compound & symmetry & system & method & ionization potential [eV] \\
\hline
tetragonal NaMg$_2$InSe$_4$ & I$\bar{4}$2m & (100)-oriented surface, 6.2 Å film & DFT (PBEsol) & 5.39 \\